At the PET-MAD-S 1.6 (machine-learned potential) level, triclinic PS4Sr in P-1 shows a V/N of 25 Å^3/atom.
According to DFT-LDA, a neutral Ga antisite on the Mg site (GaMg) (next to 2 Ga and 10 Mg) in hexagonal GaMg14Sn in P-6m2 (32-atom cell) has an electronic density of states near the Fermi level (within about 0.4 eV) of 0.378 states/eV per atom.
According to rVV10, Bi substituting for Ti in 1T-TiTe2 in P-3m1 (1 in 9) has a substitutional energy of 2.4 eV.
According to r2SCAN meta-GGA, the (100) surface of Sc2RuZn4 in P4/nmm (13.4 Å film) has an electronic density of states near the Fermi level (within about 0.2 eV) of 0.264 states/eV per atom.
At the r2SCAN meta-GGA level, a (10-11)-oriented AlB2-type yttrium disilicide surface (7.8 Å film) (remark: doubtful) shows an electronic density of states near the Fermi level (within about 0.2 eV) of 0.310 states/eV per atom.
According to DFT (PBEsol), a (010)-oriented monoclinic B2FeNi surface in P2_1/m (6.0 Å film) has an electronic density of states near the Fermi level (within about 0.2 eV) of 0.615 states/eV per atom, a near-EF spin polarization of -10.95 % and a largest local spin magnetic moment μ_spin of 1.270 μ_B.
According to DFT (PBEsol), trigonal Sr3Bi2 (tristrontium dibismuthide) in P-3m1 has a V/N of 39 Å^3/atom.
At the RPA@r2SCAN level, orthorhombic GeO4Ti in Pmmm shows a heat of formation of -2.5 eV per atom.